First-principles data

Q: What does r2SCAN give for Hf₃Ni₂PdAl₃ [P6̄2m]?
A: The Al 3p PDOS per atom integrated over occupied states is 2.4 and the aluminum 3p band centre (filled states only, Fermi level at zero) is -3.15 eV.

Q: What does r2SCAN give for Rb2BaCr2O8 [R-3m]?
A: The Rb 4p PDOS per atom integrated over occupied states is 6.0, the Rb 4p-band center vs. VBM (occupied states) is -8.08 eV, the Ba 5p PDOS per atom integrated over occupied states is 5.9, the Ba 5p-band center vs. VBM (occupied states) is -9.95 eV, the Cr 3d PDOS per atom integrated over occupied states is 3.9 and the Cr 3d-band center vs. VBM (occupied states) is -3.24 eV.

Task: estimate the r2SCAN result for CaLaPd₂ [Fm3̄m].
Answer: La 5d PDOS per atom integrated over occupied states 2.3, lanthanum 5d band centre (filled states only, Fermi level at zero) -2.31 eV, La 4f PDOS per atom integrated over occupied states 0.2, lanthanum 4f band centre (filled states only, Fermi level at zero) -2.42 eV, Pd 4d PDOS per atom integrated over occupied states 9.4 and palladium 4d band centre (filled states only, Fermi level at zero) -3.06 eV

Q: What does r2SCAN give for Ti5AuZn4 [Pmmm]?
A: The Ti 3d PDOS per atom integrated over occupied states is 3.1, the titanium 3d band centre (filled states only, Fermi level at zero) is -1.41 eV, the Au 5d PDOS per atom integrated over occupied states is 9.5, the gold 5d band centre (filled states only, Fermi level at zero) is -5.38 eV, the Zn 3d PDOS per atom integrated over occupied states is 9.9 and the zinc 3d band centre (filled states only, Fermi level at zero) is -7.22 eV.

Q: What does r2SCAN+rVV10 give for C₂₆H₂₀CoN₁₀S₂ [C2/m]?
A: The Co 3d PDOS per atom integrated over occupied states is 7.2, the Co 3d-band center vs. VBM (occupied states) is -1.87 eV, the C 2p PDOS per atom integrated over occupied states is 2.6, the C 2p-band center vs. VBM (occupied states) is -6.01 eV, the N 2p PDOS per atom integrated over occupied states is 3.3 and the N 2p-band center vs. VBM (occupied states) is -5.61 eV.

Task: estimate the r2SCAN result for LiBa₂Pb₆ [Fm3̄m].
Answer: Ba 5p PDOS per atom integrated over occupied states 5.9, barium 5p band centre (filled states only, Fermi level at zero) -14.14 eV, Pb 6s PDOS per atom integrated over occupied states 1.7, lead 6s band centre (filled states only, Fermi level at zero) -8.48 eV, Pb 6p PDOS per atom integrated over occupied states 2.8 and lead 6p band centre (filled states only, Fermi level at zero) -2.13 eV

Q: What does r2SCAN+U give for La4MgMn3O12 [P-1]?
A: The O 2p PDOS per atom integrated over occupied states is 4.9 and the oxygen 2p band centre (filled states only, Fermi level at zero) is -3.97 eV.

Q: What does r2SCAN give for La₂Pt₄AuSn₃ [P4̄m2]?
A: The La 5d PDOS per atom integrated over occupied states is 2.0, the lanthanum 5d band centre (filled states only, Fermi level at zero) is -2.57 eV, the La 4f PDOS per atom integrated over occupied states is 0.2, the lanthanum 4f band centre (filled states only, Fermi level at zero) is -1.87 eV, the Pt 5d PDOS per atom integrated over occupied states is 9.1 and the platinum 5d band centre (filled states only, Fermi level at zero) is -3.35 eV.

Task: estimate the r2SCAN+rVV10 result for Sr₆Bi₂SbP [P2₁/c].
Answer: Bi 6s PDOS per atom integrated over occupied states 1.8, Bi 6s-band center vs. VBM (occupied states) -9.48 eV, Bi 6p PDOS per atom integrated over occupied states 4.9, Bi 6p-band center vs. VBM (occupied states) -0.87 eV, Sb 5s PDOS per atom integrated over occupied states 1.8 and Sb 5s-band center vs. VBM (occupied states) -7.87 eV

Q: What does r2SCAN give for Zr₂CoPt₃Si₄ [P4̄m2]?
A: The Zr 4d PDOS per atom integrated over occupied states is 3.1, the zirconium 4d band centre (filled states only, Fermi level at zero) is -2.68 eV, the Co 3d PDOS per atom integrated over occupied states is 7.9, the cobalt 3d band centre (filled states only, Fermi level at zero) is -2.27 eV, the Pt 5d PDOS per atom integrated over occupied states is 8.9 and the platinum 5d band centre (filled states only, Fermi level at zero) is -5.04 eV.

Q: What does r2SCAN give for TbFe₆Ge₆ [Cmcm]?
A: The Tb 5d PDOS per atom integrated over occupied states is 2.6, the terbium 5d band centre (filled states only, Fermi level at zero) is -3.51 eV, the Fe 3d PDOS per atom integrated over occupied states is 6.8, the iron 3d band centre (filled states only, Fermi level at zero) is -2.92 eV, the Ge 4s PDOS per atom integrated over occupied states is 1.4 and the germanium 4s band centre (filled states only, Fermi level at zero) is -9.34 eV.

Q: What does r2SCAN give for Y₂ScMg₈ [C2/m]?
A: The Y 4d PDOS per atom integrated over occupied states is 2.8, the yttrium 4d band centre (filled states only, Fermi level at zero) is -1.27 eV, the Sc 3d PDOS per atom integrated over occupied states is 2.2 and the scandium 3d band centre (filled states only, Fermi level at zero) is -1.04 eV.

Q: What does r2SCAN+rVV10 give for Cs₅Sb₂I₂ [Cmce]?
A: The Cs 5p PDOS per atom integrated over occupied states is 6.0, the cesium 5p band centre (filled states only, Fermi level at zero) is -9.84 eV, the Sb 5s PDOS per atom integrated over occupied states is 1.8, the antimony 5s band centre (filled states only, Fermi level at zero) is -8.26 eV, the Sb 5p PDOS per atom integrated over occupied states is 4.1 and the antimony 5p band centre (filled states only, Fermi level at zero) is -1.34 eV.

Q: What does r2SCAN give for CoFeTi₄S₈ [P1̄]?
A: The S 3p PDOS per atom integrated over occupied states is 4.7 and the sulfur 3p band centre (filled states only, Fermi level at zero) is -4.35 eV.

Task: estimate the r2SCAN result for YAcO₂S [P4mm].
Answer: Y 4d PDOS per atom integrated over occupied states 1.3, Y 4d-band center vs. VBM (occupied states) -2.33 eV, Ac 6d PDOS per atom integrated over occupied states 1.3, Ac 6d-band center vs. VBM (occupied states) -2.29 eV, Ac 5f PDOS per atom integrated over occupied states 0.4 and Ac 5f-band center vs. VBM (occupied states) -1.75 eV

Task: estimate the r2SCAN+rVV10 result for C₂₈H₂₄N₂O₄S₂ [P1̄].
Answer: N 2p PDOS per atom integrated over occupied states 3.9, N 2p-band center vs. VBM (occupied states) -5.77 eV, S 3p PDOS per atom integrated over occupied states 1.5 and S 3p-band center vs. VBM (occupied states) -7.82 eV

Task: estimate the r2SCAN+rVV10 result for C₁₁H₁₆Cl₂N₂OPd [C2].
Answer: N 2p PDOS per atom integrated over occupied states 3.6, N 2p-band center vs. VBM (occupied states) -5.73 eV, H 1s PDOS per atom integrated over occupied states 0.7, H 1s-band center vs. VBM (occupied states) -5.38 eV, Pd 4d PDOS per atom integrated over occupied states 8.7 and Pd 4d-band center vs. VBM (occupied states) -1.63 eV

Q: What does r2SCAN+rVV10 give for GdSI [Pmmn]?
A: The Gd 5d PDOS per atom integrated over occupied states is 1.8, the Gd 4f PDOS per atom integrated over occupied states is 7.1, the Gd 4f-band center vs. VBM (occupied states) is -4.11 eV, the S 3p PDOS per atom integrated over occupied states is 4.7, the S 3p-band center vs. VBM (occupied states) is -1.81 eV and the I 5p PDOS per atom integrated over occupied states is 5.3.

Task: estimate the r2SCAN+rVV10 result for LaMg₂Sb₂ [P3̄m1].
Answer: La 5d PDOS per atom integrated over occupied states 2.3, lanthanum 5d band centre (filled states only, Fermi level at zero) -2.74 eV, La 4f PDOS per atom integrated over occupied states 0.2, lanthanum 4f band centre (filled states only, Fermi level at zero) -2.17 eV, Sb 5s PDOS per atom integrated over occupied states 1.6 and antimony 5s band centre (filled states only, Fermi level at zero) -10.28 eV

Q: What does r2SCAN give for RbK₆NaO [P1]?
A: The Rb 4p PDOS per atom integrated over occupied states is 6.0, the rubidium 4p band centre (filled states only, Fermi level at zero) is -13.59 eV, the K 3p PDOS per atom integrated over occupied states is 5.9, the potassium 3p band centre (filled states only, Fermi level at zero) is -15.84 eV, the O 2p PDOS per atom integrated over occupied states is 5.4 and the oxygen 2p band centre (filled states only, Fermi level at zero) is -2.17 eV.

Task: estimate the r2SCAN result for Ba2HfZrO6 [Fm-3m].
Answer: Ba 5p PDOS per atom integrated over occupied states 5.9, Ba 5p-band center vs. VBM (occupied states) -10.59 eV, Hf 5d PDOS per atom integrated over occupied states 1.8, Hf 5d-band center vs. VBM (occupied states) -2.71 eV, Zr 4d PDOS per atom integrated over occupied states 1.8 and Zr 4d-band center vs. VBM (occupied states) -2.73 eV

Task: estimate the r2SCAN+rVV10 result for La2YBi3 [Immm].
Answer: Bi 6p PDOS per atom integrated over occupied states 3.8 and bismuth 6p band centre (filled states only, Fermi level at zero) -1.88 eV

Task: estimate the r2SCAN+rVV10 result for K₂TlAs [Pbcm].
Answer: K 3p PDOS per atom integrated over occupied states 6.0, potassium 3p band centre (filled states only, Fermi level at zero) -14.56 eV, Tl 6s PDOS per atom integrated over occupied states 1.5, thallium 6s band centre (filled states only, Fermi level at zero) -5.60 eV, Tl 6p PDOS per atom integrated over occupied states 1.9 and As 4s PDOS per atom integrated over occupied states 1.7

Task: estimate the r2SCAN result for LiAcBiH [P3m1].
Answer: Ac 6d PDOS per atom integrated over occupied states 2.1, Ac 5f PDOS per atom integrated over occupied states 0.4, Ac 5f-band center vs. VBM (occupied states) -1.86 eV, Bi 6s PDOS per atom integrated over occupied states 1.5, Bi 6s-band center vs. VBM (occupied states) -9.79 eV and Bi 6p PDOS per atom integrated over occupied states 4.0

Q: What does r2SCAN give for Ca₂YNi₄Ga₂ [C2/m]?
A: The Y 4d PDOS per atom integrated over occupied states is 2.0, the yttrium 4d band centre (filled states only, Fermi level at zero) is -2.35 eV, the Ni 3d PDOS per atom integrated over occupied states is 9.0, the nickel 3d band centre (filled states only, Fermi level at zero) is -1.77 eV, the Ga 4s PDOS per atom integrated over occupied states is 1.4 and the gallium 4s band centre (filled states only, Fermi level at zero) is -6.90 eV.

Q: What does r2SCAN give for Fe2IrPd2Pt2 [C2/m]?
A: The Pt 5d PDOS per atom integrated over occupied states is 9.0 and the platinum 5d band centre (filled states only, Fermi level at zero) is -3.50 eV.

Task: estimate the r2SCAN result for Tb3O2(SeO3)2Cl [Pnma].
Answer: O 2p PDOS per atom integrated over occupied states 4.9 and O 2p-band center vs. VBM (occupied states) -2.46 eV

Task: estimate the r2SCAN result for Y2ReC2 [Pnma].
Answer: Y 4d PDOS per atom integrated over occupied states 2.0, Re 5d PDOS per atom integrated over occupied states 5.7, rhenium 5d band centre (filled states only, Fermi level at zero) -3.27 eV, C 2p PDOS per atom integrated over occupied states 3.3 and carbon 2p band centre (filled states only, Fermi level at zero) -3.43 eV

Task: estimate the r2SCAN result for CaSc₄Zn₅ [P4/mmm].
Answer: Sc 3d PDOS per atom integrated over occupied states 2.2, scandium 3d band centre (filled states only, Fermi level at zero) -1.55 eV, Zn 3d PDOS per atom integrated over occupied states 9.9 and zinc 3d band centre (filled states only, Fermi level at zero) -7.23 eV

Q: What does r2SCAN+U give for Ba₄CaCu₂Cr₄F₂₈ [C2]?
A: The Ba 5p PDOS per atom integrated over occupied states is 6.0, the Ba 5p-band center vs. VBM (occupied states) is -10.45 eV, the Cu 3d PDOS per atom integrated over occupied states is 9.1, the Cu 3d-band center vs. VBM (occupied states) is -3.21 eV, the Cr 3d PDOS per atom integrated over occupied states is 3.8 and the Cr 3d-band center vs. VBM (occupied states) is -3.09 eV.

Task: estimate the r2SCAN result for Ca₂MgZn₅ [Cmcm].
Answer: Zn 3d PDOS per atom integrated over occupied states 10 and zinc 3d band centre (filled states only, Fermi level at zero) -7.39 eV

Q: What does r2SCAN+U give for RaPu(PO₄)₂ [C2/c]?
A: The O 2p PDOS per atom integrated over occupied states is 5.0 and the O 2p-band center vs. VBM (occupied states) is -2.48 eV.